Computed values

We ran r2SCAN molecular dynamics on the recoil ejection of SiF from the surface of hydrogen-terminated silicon (111) surface (one H per topmost atom) after replacing 5.2 hydrogen atoms per square nanometer with fluorine (1.15 nm² cell, 0 K, one simulation of a 7.459 eV kick along the outward normal to the whole SiF unit, which is anchored by 3 Si-Si bonds and whose Si sits 1.62 Å below the top atom) and found that its gain in potential energy (at 10.3 fs) is 1.05 eV, its gain in potential energy (at 20.8 fs) is 2.95 eV, its gain in potential energy (at 34.3 fs) is 4.69 eV, its gain in potential energy (at 52.3 fs) is 5.40 eV, its gain in potential energy (at 76.3 fs) is 6.14 eV and its gain in potential energy (at 106.3 fs) is 6.69 eV.